Simulation summary

Q: What does DFT-PBEsol give for antimony substituting for silicon in BaScSi (barium scandium silicide) (P4/nmm) (1 in 8)?
A: The electronic density of states near the Fermi level (within about 0.4 eV) is 0.859 states/eV per atom.